Q: What does GGA-PBEsol give for the Mn_Cu (q = 0) defect (6-fold site) in Cu2MnO6Te (R3) (calculated in a cell of 40 atoms)?
A: The total spin magnetic moment of the cell is 10 μB and the max. atomic spin moment ms is 2.500 μB.

Task: estimate the AM05 result for Fe substituting for Ga in ScGa2AlN4 (Cmmm) (1 in 8) (remark: doubtful: the moment doesn't fit the electron count, so bands are partly filled on this k-mesh).
Answer: total spin magnetic moment of the cell 4.517 μB and max. atomic spin moment ms 3.535 μB

Task: estimate the GGA-PBEsol result for a neutral H vacancy (site 1 of 4) in ZnN2H4Te (P21) (32-atom cell).
Answer: total spin magnetic moment of the cell 1 μB

Q: What does AK13 give for Au substituting for Mg in MgTa2O6 (P42/mnm) (1 in 4)?
A: The total spin magnetic moment of the cell is 0.999 μB and the max. atomic spin moment ms is 0.542 μB.

Task: estimate the DFT-LDA result for Al substituting for Si in Hf2TiSiO8 (I-4m2) (1 in 4) (remark: doubtful: the moment doesn't fit the electron count, so bands are partly filled on this k-mesh).
Answer: total spin magnetic moment of the cell 0.690 μB and max. atomic spin moment ms 0.087 μB

Q: What does DFT-LDA give for the As_Se defect (next to 1 Ga and 3 V) in CoGaSe8V3 (R3m) (sublattice concentration 1/16)?
A: The total spin magnetic moment of the cell is 5.057 μB and the max. atomic spin moment ms is 0.817 μB.

Q: What does r²SCAN give for the S_O defect (site 2 of 3) in Ge2MnO7Sr2 melilite (sublattice concentration 1/28)?
A: The total spin magnetic moment of the cell is 20 μB and the max. atomic spin moment ms is 4.202 μB.

Task: estimate the mBEEF result for the Bi_Sn defect in Au2Cs2S4Sn (C2/c) (sublattice concentration 1/4).
Answer: total spin magnetic moment of the cell 1.008 μB and max. atomic spin moment ms 0.140 μB

Q: What does HSEsol give for Cu substituting for Cr in CrPt6In (P4/mmm) (1 in 4) (remark: doubtful)?
A: The total spin magnetic moment of the cell is 11.78 μB.

Task: estimate the r²SCAN result for the S_Ag (q = 0) defect in AgS2Y (P3m1) (calculated in a cell of 36 atoms) (remark: doubtful: a label or description may not fit the structure that was computed).
Answer: total spin magnetic moment of the cell 0.981 μB and max. atomic spin moment ms 0.152 μB

Task: estimate the r2SCAN+D4 result for a neutral F interstitial in MgZnO2 (P2/m) (32-atom cell) (remark: doubtful).
Answer: total spin magnetic moment of the cell 0.500 μB and max. atomic spin moment ms 0.223 μB

Q: What does GGA-PBEsol give for the P_S defect in AgGeInS4 (I-4) (sublattice concentration 1/20)?
A: The total spin magnetic moment of the cell is 1 μB and the max. atomic spin moment ms is 0.331 μB.

Task: estimate the r²SCAN result for a neutral Ba vacancy (site 2 of 2) in Ba3HfFe2O9 (P-3m1) (30-atom cell).
Answer: total spin magnetic moment of the cell 14 μB and max. atomic spin moment ms 3.267 μB

Task: estimate the rMS-RPBEl result for the I_Se defect in AlNaSe2 (C2/c) (sublattice concentration 1/16).
Answer: total spin magnetic moment of the cell 0.999 μB and max. atomic spin moment ms 0.203 μB

Q: What does GGA-PBEsol give for the Sc_Ti defect in antiferrodistortive O3SrTi (sublattice concentration 1/8) (remark: doubtful)?
A: The total spin magnetic moment of the cell is 0.160 μB and the max. atomic spin moment ms is 0.009 μB.

Q: What does GGA-PBEsol give for the Sr_Hf defect in cotunnite HfO2 (Pnma) (sublattice concentration 1/16)?
A: The total spin magnetic moment of the cell is 1.933 μB and the max. atomic spin moment ms is 0.319 μB.

Task: estimate the MS1 result for the In_Si defect (site 1 of 2) in delta′-O3SiSr (sublattice concentration 1/8).
Answer: total spin magnetic moment of the cell 0.999 μB and max. atomic spin moment ms 0.666 μB

Q: What does GGA-PBEsol give for the Rh_i (q = 0) defect in half-Heusler AsHfRh (calculated in a cell of 24 atoms)?
A: The total spin magnetic moment of the cell is 1.074 μB and the max. atomic spin moment ms is 0.457 μB.

Q: What does r2SCAN+rVV10 give for the As_Se defect in S2SeTeZn4 (I-4) (sublattice concentration 1/5)?
A: The total spin magnetic moment of the cell is 1 μB and the max. atomic spin moment ms is 0.267 μB.

Q: What does r2SCAN+D3(BJ)-ATM give for the Rh_Sn defect in ilmenite-type CdO3Sn (sublattice concentration 1/8)?
A: The total spin magnetic moment of the cell is 1 μB.

Task: estimate the GAM result for the Nb_Si defect in CuO3Si (Pmma) (25% Nb doping) (remark: not the ground state).
Answer: total spin magnetic moment of the cell 2.999 μB and max. atomic spin moment ms 0.474 μB

Task: estimate the vdW-DF-C09 result for the Hf_Ga defect (site 2 of 2) in 3R-GaSe (sublattice concentration 1/14).
Answer: total spin magnetic moment of the cell 1 μB and max. atomic spin moment ms 0.543 μB

Q: What does PBEsol+D3(BJ) give for a neutral K vacancy in CsKS (P4/nmm) (24-atom cell)?
A: The total spin magnetic moment of the cell is 0.953 μB and the max. atomic spin moment ms is 0.089 μB.

Q: What does r²SCAN give for Ge substituting for P (4-fold site) in CsCd4P3 (P4/mmm) (1 in 12) (remark: doubtful)?
A: The total spin magnetic moment of the cell is 0.407 μB and the max. atomic spin moment ms is 0.096 μB.